First-principles data

Within HSE06, Zn2HgS2Te (#44) is found to have a ΔH_f of -0.62 eV atom⁻¹. Within WC, HgCdMg2Te2Se2 (#1) is found to have a ΔH_f of -0.67 eV atom⁻¹. Within r2SCAN+D3(BJ), Al2GaIn3Te6 (#8) is found to have a ΔH_f of -0.43 eV atom⁻¹. Y6AsSe5 (#12) was studied in GAM (remark: doubtful: it includes the strain energy of another functional's geometry), where its ΔH_f equals -1.16 eV atom⁻¹. Within PET-OMat-S (machine-learned potential), Nb2PtSe6 (#12) (remark: doubtful: it includes the strain energy of another functional's geometry) is found to have a ΔH_f of -0.69 eV atom⁻¹. AlCuSTe (#9) was studied in WC, where its ΔH_f equals -0.54 eV atom⁻¹. Within r²SCAN, SnCuNi2 (#47) is found to have a ΔH_f of -0.05 eV atom⁻¹. Within LDA, CuZnPt7 (#149) (remark: doubtful: it includes the strain energy of another functional's geometry) is found to have a ΔH_f of -0.17 eV atom⁻¹.